First-principles data

[harmonic transition-state theory on r²SCAN+rVV10//rev-vdW-DF2] H2_ads → 2 H_ads on Ru(0001) (PF3 precoverage = 2.9 nm⁻²), surface cell area 1.02 nm² (remark: the same calculation in rev-vdW-DF2 missed its lab check on clean surfaces' barriers): log10 k_b (s⁻¹ per site, unit coverages) at 300 °C = 8.1, log10 of the reactive uptake coefficient at 300 °C, excluding site blocking by the layer = 0.0